Calculated properties

compound, symmetry, case, method, remark, result
gaseous CoCp(CO)(CNMe), -, name: carbonyl(cyclopentadienyl)(methyl isocyanide)cobalt, binary-encounter-Bethe (BEB) theory on G0W0 levels//ωB97X-D3(BJ), not checked against measurements, total electron-impact ionization cross section at 50 eV 24.6 Å²; total electron-impact ionization cross section at 70 eV 26.5 Å²; total electron-impact ionization cross section at 100 eV 26.5 Å²; total electron-impact ionization cross section at 200 eV 22.1 Å²; total electron-impact ionization cross section at 500 eV 13.7 Å²; total electron-impact ionization cross section at 1000 eV 8.51 Å²
purple plague, Fm-3m, "freestanding 1.1 nm thick membrane with (100) surface orientation, made, 7 atomic layers, both faces Al-terminated", DFT-r2SCAN, -, Fermi-level DOS per atom 0.348 states/(eV atom)
silicon, -, "gold–manganese defect pair (Au(Si)–Mn(i)), charge -1, spin 5/2, about C3v symmetry, nucleus: Mn with 9 Si at 2.50 to 2.76 Å and 1 Au at 2.52 Å, part of the defect and with the most spin", r²SCAN on HSE06 geometries, sensitive to the k-mesh, site spin magnetisation (Voronoi-cell integration) 3.840 electrons
HfSiO4, I41/amd, "Zn on Hf's site, net spin 1 μB at charge -1 and 0 μB at charge -2", HISS, "one charge is never the lowest (negative U); the carrier changes its orbital on the way; from an extrapolated curve; such barriers missed their lab check, and real ones can be far lower", classical barrier for hole capture at charge state -2 (configuration-coordinate diagram) 0.02 eV
the reaction cyclo[CH(O)CHCHCHCH]* → (Cp)* + O* on Rh(100), -, -, rev-vdW-DF2, -, "O-C bond length in the transition state (breaking bond) 2.01 Å; ν‡ (magnitude of the imaginary frequency, fixed slab) 376 1/cm; net Bader charge of the adsorbate at the transition state -0.76 e; ZPE(TS) − ZPE(reactant state) -0.10 eV"
the reaction Mo(HI)(NH)I2* → Mo(NH)I2* + HI* on Mo/N-terminated β-Mo2N(001), -, -, rev-vdW-DF2, the path may not begin at the reactant's pose, "Mo-I bond length in the transition state (breaking bond) 3.41 Å; ν‡ (magnitude of the imaginary frequency, fixed slab) 42 1/cm; net Bader charge of the adsorbate at the transition state -1.16 e; ZPE(TS) − ZPE(reactant state) -0.02 eV"
interstitial H in amorphous In-Sn oxide (In:Sn = 9:1), -, mean over samples, DD-PBE0 + transition-state theory with r²SCAN prefactors, "a learned potential made the glass; the activation energy is too high, to judge by measurements on In-Ga-Zn oxides", "log10 of the defect diffusion coefficient in cm²/s at 100 °C, with the Fermi level at the CBM and trapping at charge -1 -17.3; log10 of the defect diffusion coefficient in cm²/s at 200 °C, with the Fermi level at the CBM and trapping at charge -1 -14.0; log10 of the defect diffusion coefficient in cm²/s at 300 °C, with the Fermi level at the CBM and trapping at charge -1 -11.8; log10 of the defect diffusion coefficient in cm²/s at 400 °C, with the Fermi level at the CBM and trapping at charge -1 -10.3"
zirconium diboride, P6/mmm, "silicon-for-boron substitution (Si(B)), rich limits set by the pure elements or spontaneous vacancies, ignoring other compounds", DFT-r2SCAN, not checked against measurements; may not be converged with the cell's size, "defect formation energy of dissolved Si, Zr-rich chemical potentials, bulk Si reference 0.60 eV; defect formation energy of dissolved Si, B-rich chemical potentials, bulk Si reference 2.20 eV"
rhombohedral bismuth selenide, -, "boron-for-bismuth substitution (B(Bi)), with the pure elements as reservoirs", DFT-HSE06, not checked against measurements, E_form (E_F at midgap) 1.43 eV; most stable charge state with the Fermi level at midgap 0.00 e; formation energy E_f of the defect with charge 0 for a Fermi level at the top of the valence band 1.43 eV
gaseous SbCl2(NMe2), -, name: dichloro(dimethylamido)antimony, binary-encounter-Bethe (BEB) theory on G0W0 levels//ωB97X-D3(BJ), not checked against measurements, total electron-impact ionization cross section at 10 eV 0.118 Å²; total electron-impact ionization cross section at 12 eV 0.830 Å²; total electron-impact ionization cross section at 15 eV 3.28 Å²; total electron-impact ionization cross section at 20 eV 7.93 Å²; total electron-impact ionization cross section at 30 eV 14.3 Å²; total electron-impact ionization cross section at 50 eV 19.0 Å²
amorphous indium-gallium oxide (1:1 In:Ga), -, "Ga atom (bonded to 4 O; to 5 O without the defect; 2.03 Å from the defect) at an O vacancy (charge +2; the missing O was bonded to 2 In and 2 Ga; nearest metals Ga at 2.0 Å, Ga at 2.1 Å, In at 2.4 Å, In at 2.5 Å and Ga at 3.2 Å)", DFT-r2SCAN, "not checked against measurements; a learned potential made the glass; without the cell's charged background, about 0.2 eV higher per unit of positive charge; with the core hole its sign may differ", "Ga 1s XPS binding energy shift (initial-state approximation) referenced to the mean of all Ga sites in the defect-free film 0.00 eV; Ga 1s binding energy shift without final-state effects, relative to the same atom in the absence of the defect 0.11 eV"
Mo3Si, Pm-3n, -, DFT-r2SCAN, -, bulk modulus B 264 GPa
polar o-phase (Pca21) HfO2 (100) film with 6 layers of metal ions and vacuum on both sides, -, "polar axis c, 1×2 cell, bare, doped with 2 Sm for Hf and 1 O vacancy per 51 Å² cell, dopants in the middle layers", r²SCAN+rVV10, not checked against measurements; the doped film is only metastable; the k-mesh can miss a band edge; 4f levels left out, ionization energy (IE) on the side with the higher vacuum energy 7.67 eV; IE (lower-E_vac face) 6.96 eV; electron affinity referenced to the higher of the slab's two vacuum levels 4.31 eV; electron affinity (EA) on the lower-vacuum-level side 3.60 eV; calculated band gap E_g (counting any surface states) 3.36 eV
HfZrO4, Pc, "Al on Hf's site next to Ta on Hf's site, polar orthorhombic phase, Hf and Zr in alternate (001) planes, charge -1, spin 1/2, about C1 symmetry, nucleus: Ta with 7 O at 1.97 to 2.34 Å, part of the defect and with the most spin", r²SCAN on HSE06 geometries, "transition-metal guests' couplings missed their lab check; the orbital term is left out, and may be large; the isotropic part lacks core polarization; in a test radical the isotropic part was over 25% off the all-electron value", dipolar hyperfine coupling constant of ¹⁸¹Ta (T in A∥ = a_iso + 2T) -61.1 MHz
clean Si0.5Ge0.5(100)-p(2×2) with buckled dimers, -, "Cl atom (bonded to Zr, and to Si of the surface; one of 2 alike) of intact adsorbed ZrCl4, coverage 0.82 per nm²", r²SCAN ΔSCF on r²SCAN+rVV10 geometries, not checked against measurements; one random arrangement of the alloy, "Cl 2p3/2 XPS chemical shift referenced to the Cl atom bonded to Zr in the free ZrCl4 molecule -1.36 eV; ΔBE_initial(Cl 2p3/2) vs. Cl bonded to Zr in ZrCl4(g) 0.77 eV; Cl 2p3/2 core-level shift minus its initial-state part, relative to Cl bonded to Zr in gas-phase ZrCl4 -2.13 eV"
"one Ta atom on free-standing pristine monolayer 1H-MoS2, at 4% biaxial tension", -, -, HSE06+rVV10 on r²SCAN+rVV10 geometries, the same calculation in r2SCAN+rVV10 missed its lab check, "E_bind at the most favourable binding site, free-atom reference, positive when bound 5.66 eV"
amorphous HfO2 on monolayer WSe2, -, O atom (bonded to 4 Hf at 2.11 to 2.27 Å; 2.6 Å from the defect's centre; 5.0 Å into the amorphous HfO2 from the interface) at an O vacancy (charge 0; 6.4 Å into the amorphous HfO2 from the interface) in a stack, HSE06 on HSE06+D3(BJ) geometries, one small model of the interface, ground-state O partial charge from intrinsic atomic orbitals -0.80 e
pristine am-Al2O3 surface, -, "C atom (in CH3; bonded to 3 H, and to Al of the surface) of reacted SiMe3(NMe2) (split into C4H12NSi (on Al and O) and CH3 (on Al)), coverage 0.90 per nm²", r²SCAN ΔSCF on r²SCAN+rVV10 geometries, "its lab check passed, but had no case like this; one small patch, and a learned potential made the glass; other products may be lower", BE(C 1s) relative to E_vac of the surface prior to adsorption (single-line experimental calibration) 289.01 eV
oxygen interstitial close to the amorphous HfO2/amorphous InGa3Zn2O8 interface, -, "4.1 Å into the amorphous HfO2 from interface 2, bonded to 2 Hf + 1 O at charge 0, bonded to 5 Hf at charge -2", DFT-HSE06, one site in one model; a metastable level; not converged with the cell's size; its depth differs with its charge; this method missed its lab check, thermodynamic charge-state transition energy (-1/-2) measured from the valence band top of amorphous InGa3Zn2O8 1.43 eV; E_CBM(a-InGa3Zn2O8) − ε(-1/-2) 1.43 eV; thermodynamic charge-state transition energy (-1/-2) measured from the valence band top of amorphous HfO2 1.34 eV; E_CBM(a-HfO2) − ε(-1/-2) 4.22 eV
gallium nitride, -, "aluminum–vacancy defect pair (Al(Ga)–V(Ga)), charge -1, C1 symmetry, local vibrational mode: the 3rd highest of 5, in a phonon gap", DFT-r2SCAN, -, "squared amplitude of the normalized mass-weighted eigenvector on a nearby N atom (larger value of 2 such atoms) 0.31; KE(defect Al)/KE(mode) 0.23; kinetic energy fraction of the mode localized on a Ga atom near the defect 0.06; modal KE fraction (N neighbour, 1.90 Å from defect Al) 0.03; modal KE fraction (N neighbour, 1.81 Å from defect Al) 0.02; modal KE fraction (N neighbour, 1.91 Å from defect Al) 0.02"
gas-phase reaction HfCp2Cl2 + Si(OH)(NH2)3 → Hf(OSi(NH2)3)CpCl2 + CpH, -, second reactant: a molecular model of a silanol on nitride; surface modeled: silicon nitride, r²SCAN-D4//ωB97X-D3(BJ), "not checked against measurements; the new group bends back onto the metal, which a surface may not allow", enthalpy change of the reaction at 298 K -38.5 kJ/mol
bcc W Σ5 (310)[001] symmetrical tilt grain boundary with O impurity, -, one solute atom per 0.79 nm², RPBE, only its sign in r2SCAN was checked against measurements, "Rice-Wang change in work of separation per solute atom, solute at its most stable site on either fracture surface (negative if embrittling) -2.86 eV"
aqueous reaction [Ge(HPO4)(OH)3]⁻ + H3PO4 → [Ge(H2PO4)2(OH)3]⁻, -, "ligand, in any protonation state: phosphate", DLPNO-CCSD(T)/CBS//B3LYP-D4 plus ωB97M-V/SMD solvation with no outer waters, "not checked against measurements, and ωB97M-V/SMD's mean absolute error on binding constants is 9.3 log units", decadic logarithm of K_eq at 25 °C 1.0
bilayer of GaSe-type GaInS2 (S-In-Ga-S from the bottom) on HfSe2 with its upper layer shifted 1/6 of the cell's long diagonal from AbC CaaC stacking, -, "sites lettered from the bottom, anions in capitals, strained to a common lattice, AbC AbbA is at 1/3", r²SCAN+rVV10, not checked against measurements, "energy relative to AbC AbbA stacking 46.88 meV per unit cell; van der Waals gap (distance between facing atomic planes) 3.456 Å; Δφ (electrostatic potential in vacuum, above minus below) 411.2 mV"
"thermal ALD of Ni2Al3 on Al-terminated Ni2Al3(10-11) from Ni(acac)2, then Al(CH3CH(CH2)CH3)3", -, "doses: 10 Pa for 2 s then 100 Pa for 10 s, with 5 s purges, acac: acetylacetonate", a mean-field microkinetic model on r²SCAN+rVV10//rev-vdW-DF2 (worse than guessing on published processes), "this model missed its lab check; the precursor already loosens a ligand as it lands; the model has no sink for the precursor's carbon, so any that stays limits growth; no growth of Ni2Al3, with solid Al2O3 favoured; that may be false, as this functional puts deposition too far uphill; the co-reactant alone keeps depositing its own metal; not yet steady", net growth per cycle of aluminum at a deposition temperature of 100 °C 0.00 atoms/nm²; net growth per cycle of nickel at a deposition temperature of 100 °C 0.00 atoms/nm²
the reaction SiH3N(CH3)2* → SiH2N(CH3)2* + H* on Si-terminated tetragonal WSi2(112) precovered with 14.5 F per nm², -, 1.24 nm² cell, r²SCAN+rVV10//rev-vdW-DF2, "the same calculation in rev-vdW-DF2 missed its lab check on clean surfaces' barriers; the surface itself rearranges; the layer rearranges into a higher form than its reference, and a lower one may exist; the layer has a lower arrangement that the search missed; may include a further rebuilding of the surface", forward activation barrier from the adsorbed reactant 0.94 eV
ordered Ga0.75Al0.25P, P-43m, "palladium-for-aluminum substitution (Pd(Al)), an ordered alloy", r²SCAN with HSE06 band edges, less sure for a partly filled d or f shell; a charge may not be stable, (+2/+1) double donor level above the valence band 0.02 eV; (+2/+1) double donor level below the conduction band 2.27 eV; (-2/-3) triple acceptor level above the valence band 2.11 eV; (-2/-3) triple acceptor level below the conduction band 0.18 eV
solid Re(C7H11)(CO)3 (C7H11 has SMILES C=C(C)[CH-]C(=C)C), -, "molecular crystal, space group P21/m, 2 formula units per primitive cell, hypothetical packing copied from the Mn analogue", r²SCAN+rVV10//rev-vdW-DF2, the same calculation in rev-vdW-DF2 missed its lab check on differences between like compounds, electronic sublimation energy (no vibrational corrections) 104.8 kJ/mol; solid-to-gas enthalpy change at 298 K 99.7 kJ/mol
"NH2/OH/NH-terminated a-Si2N2O (1.7, 3.4 and 3.4 groups/nm², respectively)", -, "etch step (*O)2Si(OH)2 + H2O(g) + H2O(g) → (*O)Si(OH)3 + *OH + H2O(g) (H2O breaking the Si-O back bond, with a second H2O as the proton's relay; once the site has reacted with 1 H2O), at the Si that starts bonded to O at 1.61, O at 1.62, O at 1.64 and O at 1.65 Å, whose 1.65 Å bond breaks, 1.18 nm² cell", r²SCAN+rVV10, "one patch of a glass that a learned potential made; one site of one small amorphous model; the reference surface relaxed to a lower form; the surface is metastable, as it has a lower form", "ZPE(TS) − ZPE(adsorbed reactant) -0.02 eV; zero-point energy difference, transition state minus isolated reactants 0.19 eV; ZPE correction to the coadsorption energy of both molecules before reaction 0.21 eV"
interstitial hydrogen near the interface between HfO2 and Ge(001), -, "5.3 Å into the Ge from interface 2, the lower (001) face of Ge against HfO2, bonded to 2 Ge at charge +1, bonded to 1 Ge at charge -1", DFT-HSE06, one site in one model; shallow levels aren't counted; its depth differs with its charge, "q(E_F = E_VBM), Ge 1 e; most stable charge state for a Fermi level at the Ge conduction-band edge -1 e"
amorphous In-Ga-Zn oxide (In:Ga:Zn = 2:1:3), -, "O atom (bonded to 4 Zn at 1.94 to 2.17 Å), defect-free, quenched sample 7", HSE06 on r²SCAN geometries, such values missed their lab check; a learned potential made the glass, ¹⁷O quadrupolar coupling constant C_Q 3.59 MHz
(0001) face of bare rhenium, -, "ordered monolayer of the thiol C18H38S (R-SH → RS* + ½ H2, R = octadecyl), 4.36 molecules per nm², 2 per cell", BEEF-vdW on rev-vdW-DF2 geometries, not checked against measurements, "per-molecule reaction energy ΔE_r (from the uncoated surface and gaseous reactant, ΔE_r < 0 favorable) -2.81 eV; surface work function prior to functionalisation 5.23 eV"